{"formula": "niobium monoxide (NbO)", "sg": "Pm-3m, #221", "case": "neutral missing niobium atom", "xc": "r2SCAN with the RPA's correction", "niobium vacancy energy E_vac with the random-phase approximation (RPA) correction [eV]": 1.83}